LiTiAl6 [P4/mmm] by r2SCAN → incompressibility 92 GPa
GaS2 [P-1] by r2SCAN+rVV10 → incompressibility 26 GPa